First-principles data

LAK predicts that MgAlIn2 (space group I-4m2) (-1.5% biaxial strain in the (001) plane) (remark: doubtful) has a total energy per atom referenced to zero strain of 2.490 meV atom⁻¹.
optB86b-vdW predicts that GaInSb2Te6 (space group Imm2) (remark: doubtful: it includes the strain energy of another functional's geometry) has an enthalpy of formation of -0.1 eV per atom.
r2SCAN+D3(BJ) gives triclinic F4S3SeZn4 (space group P1, no. 1) an electron effective mass m* of 0.65 m0.
HSE06+D3 gives rhombohedral CS14 (space group R-3m, no. 166) (under an applied pressure of 6 GPa) a frequency of the lowest Γ-point optical mode (negative values denote imaginary frequencies) of 35.46 cm-1.